Task: estimate the PBE0-D3(BJ) result for gaseous SnEt2.
Answer: Sn-C distance (centre to ligand) 2.199 Å, intrinsic atomic orbital charge on the central Sn 0.60 e and Bader charge on the central Sn 0.86 e